| crystal | symmetry | theory | formation energy [eV per atom] | measured |
|---|---|---|---|---|
| Nd4Ti3O12 | #148 | r²SCAN | -3.59 | - |
| PbLaGaTiO6 | #146 | r2SCANh | -2.76 | - |
| cobalt rhodite | #11 | r2SCAN+U | -0.93 | - |
| Ti3CN2 | #15 | r²SCAN | -1.66 | - |
| BaCaMgTe3 | #62 | r²SCAN | -1.68 | - |
| cesium superoxide | #71 | HSE06+D3 | -0.94 | CsO2 (I4/mmm): formation enthalpy -286.2 kJ/mol (single crystal, 298 K) |
| Be5PtTe6 | #131 | r²SCAN | -0.44 | - |
| titanium dioxide | #162 | HSE | -3.12 | TiO2 (phase not stated): formation enthalpy -912 kJ/mol (rhombic form) |
| Ca3GeTe4 | R3m | r2SCAN+rVV10 | -1.44 | - |
| Cr2TiO5 | C2/c | r²SCAN | -2.72 | - |
| PbVO3 | #87 | r2SCAN+U | -2.06 | - |
| BaRu3Ge2 | #191 | r²SCAN | -0.18 | - |
| HfTaCoNiSi2 | R3m | r²SCAN | -0.72 | - |
| MgAl2SiAs4 | I-4 | r²SCAN | -0.49 | - |
| WTe3O9 | #147 | r2SCAN+rVV10 | -1.44 | - |
| Sc5AsTe5 | #12 | r2SCAN+rVV10 | -1.45 | - |